Simulation summary

According to RPBE, monoclinic Tl2N2O3S3 [Pm, No. 6] (remark: doubtful: it includes the strain energy of another functional's geometry) has a formation energy from the elements of 0.02 eV atom⁻¹.
According to PBE, MnCoPt2 [Pmmm] has a formation energy from the elements of -0.25 eV atom⁻¹.